Calculated properties

Within MACE-MPA-0 (machine-learned potential), KNa2BiBr6 (space group R3, No. 146) (+1.6% biaxial strain in the (0001) plane, other dimensions held) is found to have an energy relative to the unstrained structure of 1.884 meV atom⁻¹ and an average in-plane stress (tensile positive) of 0.513 GPa. CuSn (space group P6/mmm, No. 191) was studied in r²SCAN, where its ρ_calc equals 7.913 g cm⁻³, its average distance from each atom to its closest neighbor equals 2.715 Å, its a-axis length equals 5.375 Å, its cell parameter along the c axis equals 4.585 Å and its avg. 1NN shell distance (Sn site) equals 2.832 Å.